Computed values

- Ga2S2Te (010) (Cc, #9), slab thickness = 13.9 Å: LDA ionisation energy 5.49 eV
- CCaFO3Rb (11-20) (P-6m2, #187), slab thickness = 10.2 Å: GAM ionisation energy 5.34 eV